gaseous GeMeBr (name: bromo(methyl)germanium) was studied in ωB97M-V//ωB97X-D3(BJ) (remark: not checked against measurements), where its IP_vert equals 9.00 eV, its first adiabatic ionization energy equals 8.66 eV, its vertical electron affinity EA_v equals 0.89 eV, its EA (adiabatic) equals 1.09 eV and its VDE (anion) equals 1.23 eV.
gaseous IrH(PF3)2 (name: hydridobis(trifluorophosphine)iridium) was studied in B2GP-PLYP-D3(BJ)//ωB97X-D3(BJ) (remark: not checked against measurements), where its IP_vert equals 9.21 eV, its first adiabatic ionization energy equals 8.14 eV, its vertical electron affinity EA_v equals 1.50 eV, its EA (adiabatic) equals 2.20 eV and its VDE (anion) equals 2.82 eV.